DFT results

At the transition-state theory on ωB97M-V//r2SCAN+rVV10 level, bis(cyclopentadienyl)dihydridomolybdenum adsorbed on β-Si3N4(0001) with 6.0 OH and 6.0 NH per nm² (1.50 nm² cell) (remark: not checked against measurements; the slab has a lower form) shows an activation energy of non-dissociative desorption at 250 °C (Arrhenius) of 0.83 eV, a log10[k_des,mol (s⁻¹)] at 150 °C of 7.3, a log10[k_des,mol (s⁻¹)] at 250 °C of 9.2, a log10[k_des,mol (s⁻¹)] at 350 °C of 10.5 and a log10[k_des,mol (s⁻¹)] at 450 °C of 11.4.